| Compound | Case | Method | Result |
|---|---|---|---|
| second intermediate in the aqueous cleavage of the Si-O bond of Si(OSiH3)(OH)F-OSiH3 (a cluster model of SiO2) by HF with H3PO4 | 3 further explicit waters, etchant at 1 mol/L, its parts already together, associative path; at this point: adduct | ωB97M-V/SMD//B3LYP-D4 | Si(central)–O(leaving) Wiberg index 0.39; q_IAO(central Si) 1.98 e; IAO partial charge of the leaving oxygen atom -0.85 e |
| the second intermediate in the aqueous cleavage of the Si-O bond of Si(OH)3-OH by water | 4 further explicit waters, in pure water, associative path; at this point: adduct | ωB97M-V/SMD//B3LYP-D4 | Si(central)–O(leaving) Wiberg index 0.39; q_IAO(central Si) 1.88 e; IAO partial charge of the leaving oxygen atom -0.72 e |
| the fifth transition state in the aqueous cleavage of the Si-O bond of SiF3-OSiH3 (a cluster model of SiO2) by H3PO4 | 1 further explicit water, etchant at 1 mol/L, associative path; at this point: Si-O breaks | ωB97M-V/SMD//B3LYP-D4 | Si(central)–O(leaving) Wiberg index 0.16; q_IAO(central Si) 1.99 e; IAO partial charge of the leaving oxygen atom -0.85 e |
| the first intermediate in the aqueous cleavage of the Si-O bond of Si(OH)2F-OSiH3 (a cluster model of SiO2) by HF | 4 further explicit waters, etchant at 1 mol/L, associative path; at this point: adduct | ωB97M-V/SMD//B3LYP-D4 | Si(central)–O(leaving) Wiberg index 0.68; q_IAO(central Si) 1.95 e; IAO partial charge of the leaving oxygen atom -1.03 e |
| the second intermediate in the aqueous cleavage of the Si-O bond of SiF-O at a corner of the prism Si6O9, on the edge between its two triangles, whose other corners bear H (a cluster model of SiO2) by HF2⁻ | 3 further explicit waters, etchant at 1 mol/L, associative path; at this point: adduct | ωB97M-V/SMD//B3LYP-D4 | Si(central)–O(leaving) Wiberg index 0.53; q_IAO(central Si) 1.92 e; IAO partial charge of the leaving oxygen atom -1.01 e |
| the second intermediate in the aqueous cleavage of the Si-O bond of Si(CH3)2-O in the ring Si(CH3)2O(SiH2O) (a cluster model of a low-k organosilicate) by HF with H3O⁺ | 3 further explicit waters, etchant at 1 mol/L, its parts already together, associative path; at this point: adduct | ωB97M-V/SMD//B3LYP-D4 | Si(central)–O(leaving) Wiberg index 0.49; q_IAO(central Si) 1.70 e; IAO partial charge of the leaving oxygen atom -0.84 e; WBI of the newly formed Si–F bond 0.43 |
| fourth transition state in the aqueous cleavage of the Si-O bond of Si(CH2CH2CF3)(OH)2-OSiH3 (a cluster model of a low-k film or a silane's monolayer) by HF with H3O⁺ | 3 further explicit waters, etchant at 1 mol/L, its parts already together, associative path; at this point: Si-O breaks | ωB97M-V/SMD//B3LYP-D4 | Si(central)–O(leaving) Wiberg index 0.22; q_IAO(central Si) 1.85 e; IAO partial charge of the leaving oxygen atom -0.86 e |
| second intermediate in the aqueous cleavage of the Si-O bond of SiF-O at a corner of the prism Si6O9, on the edge between its two triangles, whose other corners bear H (a cluster model of SiO2) by F⁻ | 3 further explicit waters, etchant at 1 mol/L, associative path; at this point: adduct | ωB97M-V/SMD//B3LYP-D4 | Si(central)–O(leaving) Wiberg index 0.57; q_IAO(central Si) 1.89 e; IAO partial charge of the leaving oxygen atom -1.01 e |